DFT results

orthorhombic Ni8Ge2B3 [Pmmn]
functional: r2SCAN+rVV10
width of the hyperbolic range of photon energy: 0.00 eV
chroma C*: 8
lightness L*: 80
redness a*: -2
yellowness b*: 8
least plasma energy over polarisations: 2.62 eV

SrNi2Al9 [P6/mmm]
functional: r²SCAN
width of the hyperbolic range of photon energy: 0.00 eV
chroma C*: 2
lightness L*: 85
redness a*: -2
yellowness b*: 1
least plasma energy over polarisations: 3.90 eV

La3ZnSi3 [Cmcm]
functional: r²SCAN
width of the hyperbolic range of photon energy: 0.00 eV
chroma C*: 1
lightness L*: 76.8
redness a*: 0.00
yellowness b*: 1
least plasma energy over polarisations: 1.58 eV

tetragonal La2Ni3ZnSi4 [P-4m2]
functional: r²SCAN
width of the hyperbolic range of photon energy: 0.00 eV
chroma C*: 3
lightness L*: 72
redness a*: 3
yellowness b*: -1
least plasma energy over polarisations: 2.77 eV

tetragonal Nb3P [P4_2/n]
functional: r²SCAN
width of the hyperbolic range of photon energy: 0.00 eV
chroma C*: 2
lightness L*: 80
redness a*: 0.00
yellowness b*: 2.2
least plasma energy over polarisations: 1.99 eV

orthorhombic SrMg4Pd [Pmma]
functional: r²SCAN
width of the hyperbolic range of photon energy: 0.00 eV
chroma C*: 3
lightness L*: 87
redness a*: -2
yellowness b*: -2
least plasma energy over polarisations: 3.93 eV

B2 zirconium cobalt [Pm-3m]
functional: r²SCAN
width of the hyperbolic range of photon energy: 0.00 eV
chroma C*: 5
lightness L*: 73.2
redness a*: 1
yellowness b*: -5
least plasma energy over polarisations: 5.13 eV

triclinic Ti13Ni2 [P-1]
functional: r2SCAN+rVV10
width of the hyperbolic range of photon energy: 0.00 eV
chroma C*: 2
lightness L*: 79
redness a*: 0.00
yellowness b*: 1
least plasma energy over polarisations: 1.68 eV